Calculated properties

C-type Lu2Si2O7, +2.25% [001]/[010] shear strain | PET-OMAD-S (machine-learned potential) | strain-induced change in total energy 1.427 meV atom⁻¹ | shear stress component 1.598 GPa